tetragonal SrTiN2 (P4/nmm, #129) by strained cells' stresses (r2SCAN) -> longitudinal elastic constant supplied to AMSET 206 GPa
ZnAl2Te4 (I-4), carriers: holes by PBEsol, with HSE06's band energies -> μ_h (best axis, full matrix elements) 85 cm²/(V s), in-plane hole mobility (ab plane of a tetragonal, trigonal or hexagonal crystal) 85 cm²/(V s), μ_h along c (tetragonal, trigonal or hexagonal) 83 cm²/(V s), p-type weighted mobility μ_p(m_d*/m_0)^(3/2) 59 cm²/(V s), momentum relaxation time τ_m for holes 33 fs, magnitude of the Seebeck coefficient at a hole concentration of 10¹⁸ cm⁻³ in that model 450 μV/K
Sb2TeSe2 (R3m), (11-20) surface by r2SCAN+rVV10 -> surface energy σ 0.5 J/m2
In2Si2O7 (C2/m), (20-1) surface by DFT (r2SCAN) -> surface energy σ 1.2 J/m2
tetragonal In2SnTe (I-42d, #122) by DFT (r2SCAN) -> average sound velocity v_m 1.95 km s⁻¹, longitudinal sound velocity along the fastest direction 3.50 km s⁻¹, slowest speed of sound in any crystal direction 1.36 km s⁻¹, acoustic impedance Z (polycrystal) 17.8 MRayl, minimum lattice thermal conductivity at 300 K (Cahill model) 0.34 W m⁻¹ K⁻¹
RbNb3O6(TeO3)2 (Pbcm) by r2SCANh -> theoretical direct band gap 3.83 eV, theoretical E_gap with SO coupling 3.74 eV, ρ_calc 5.12 g cm⁻³, E_compound − E_competing phases -31 meV/atom
hexagonal Hf4GaC3 (P63/mmc, #194) by DFT (r2SCAN) -> shear modulus μ 144 GPa, Young's modulus of elasticity 343 GPa
ZnScGaO4 (P4122) by hybrid DFT (HSE06) -> theoretical direct band gap 5.06 eV
pseudobrookite-type Ga2TiO5 by DD-r2SCANH with spin-orbit coupling -> smallest vertical gap relative to the band gap E_g, both from DD-r2SCANH 0.09 eV
CdGeN2 (Pna21) by DFT (r2SCAN) -> largest eigenvalue of κ_lat (r2SCAN, phonon BTE, T = 300 K) 27.46 W m⁻¹ K⁻¹
tetragonal Ba2AgInO4 (P4/mbm, #127) by DFT (r2SCAN) -> heat of formation -2.1 eV/atom
orthorhombic SnP4O12 (Pbcn, #60) by HSE06, on the structure from r2SCAN -> high-frequency dielectric constant (HSE06) 2.37